| Crystal | Space group | System | Method | Ionization energy [eV] |
|---|---|---|---|---|
| beta-TaNO | P21/c | (010) surface, 10.1 Å film | r2SCAN+D3(BJ)-ATM | 3.2 |
| GeAsSe | - | In substituting for Ge (site 2 of 2) in a sheet, 1 in 8 | DFT-LDA | 5.8 |
| CaZn2As2 | P-3m1 | (10-11) surface, 12.9 Å film | DFT (PBE) | 4.6 |
| ordered NaCl0.2Br0.8 | I4/mmm | (100)-oriented surface, 8.4 Å slab | HSE06 hybrid DFT | 6.9 |
| CdPbSSe | R3m | (11-20)-oriented surface, 6.3 Å slab | PBE0@PBE | 6.3 |
| SrKCO3F | P-6m2 | (11-20)-oriented surface, 13.1 Å slab | r2SCAN meta-GGA | 5.7 |
| HfO2 | P-3m1 | atomically thin sheet, 1-layer slab | PBE+D3(BJ) | 7.9 |
| InGaTe2 | R-3m | (11-20) surface, 8.6 Å film | DFT (PBEsol) | 5.0 |
| GaAlNAs | P3m1 | (11-20) surface, 3.5 Å film | DFT (PBE) | 5.4 |
| CdCaF4 | R-3m | (11-20)-oriented surface, 5.7 Å slab | DFT (PBEsol) | 6.7 |
| PaBr4 | I41/amd | (101)-oriented surface, 5.9 Å slab | r2SCAN meta-GGA | 5.5 |
| BiSbS3 | P21/m | sheet, 1 layer | HSE06@PBE | 6.3 |